HSE06 gives Ba on Hf's site next to Ta on Hf's site in monoclinic HfO2 (space group P21/c) (remark: the host may rearrange around Ba_Hf(0)) a binding energy (positive if they attract) (between neutral defects) of 3.40 eV.
r2SCAN predicts that a cubic double perovskite Sr₂AlTaO₆(311) slab (terminated by half a plane of Ta over SrO₃, from the bulk band edges) has an electron affinity of 1.7 eV.
r2SCAN with HSE06 band edges gives a v_{O} center in AgMgAsO₄ (space group I4̄) (remark: further charges may be stable) a transition level above valence band (+1/0) of 0.98 eV and a transition level below conduction band (+1/0) of 2.53 eV.
HSE06 gives F on Se's site in AgAuTeSe3 (space group P21/m) (site 2e at 0.4 0.25 0.35) a transition level above valence band (+1/0) of 0.20 eV and a transition level below conduction band (+1/0) of 0.02 eV.
r2SCAN with HSE06 band edges predicts that an Al_{Zr} center in Ruddlesden–Popper Ba₃Zr₂O₇ (remark: further charges may be stable) has an emission width at 300 K (electron capture at charge 0) of 0.65 eV.
r2SCAN gives a BaMg₂Pt(010) slab (space group Cmcm) (terminated by Ba over 2 Mg) a tensile surface stress averaged over directions of 0.5 N/m.
r2SCAN gives Ca on Al's site next to interstitial Cu in alpha-Al2O3 (space group R-3c) (remark: Ca_Al–Cu_i(+3) may not be converged) a transition level above valence band (+3/+2) of -0.37 eV.
HSE06 predicts that a N_{Se} center in Cu₂HgSnTe₂Se₂ (space group C2) has a transition level above valence band (0/-1) of 0.04 eV and a transition level below conduction band (0/-1) of 0.33 eV.
r2SCAN with HSE06 band edges gives a v_{Li} center in Li₂PdO₂ (space group Immm) (in the growth that favours it most) (remark: further charges may be stable) a formation energy with Fermi level in mid gap of 0.57 eV.
r2SCAN with HSE06 band edges predicts that a v_{Ba} center in Ba₃Sr₄O₇ (space group Immm) (site 4i at 0 0 0.15) (remark: further charges may be stable) has a unpaired electrons (charge 0) of 0.00, a unpaired electrons (charge -1) of 1 and a unpaired electrons (charge -2) of 0.00.
HSE06 gives a N_{S} center in ordered Cd₀.₅Zn₀.₅S (space group P4̄m2) a transition level above valence band (0/-1) of 0.59 eV and a transition level below conduction band (0/-1) of 1.95 eV.
PBE0 predicts that the (C_{O}–Si_{In}) defect complex in bixbyite In₂O₃ (space group Ia3̄) (remark: C_O–Si_In(+5) has rearranged away from the named sites; C_O–Si_In(+5) may not be converged; the host may rearrange around C_O(+4)) has a binding energy (positive if they attract) (C_O(+4) + Si_In(+1) → C_O–Si_In(+5)) of 0.73 eV.